Crystal; System; Method; Local moment μ_O (within atomic spheres, t = 4.61 fs) [μB]; Local moment μ_O (within atomic spheres, t = 10.01 fs) [μB]; Local moment μ_O (within atomic spheres, t = 17.61 fs) [μB]; Local moment μ_O (within atomic spheres, t = 26.79 fs) [μB]; Local moment μ_O (within atomic spheres, t = 41.49 fs) [μB]; Local moment μ_O (within atomic spheres, t = 62.49 fs) [μB]
α-cristobalite SiO2(101) with 4.9 F per nm²; recoil ejection of O from the surface, kick along the outward normal to the O atom, which has 2 O-Si bonds to the surface and lies 1.42 Å below the highest atom, 1.63 nm² cell at 0 K, one trajectory after a recoil of 11.92 eV; r2SCAN molecular dynamics; 0.00; 0.00; 0.39; 1.27; 1.41; 1.49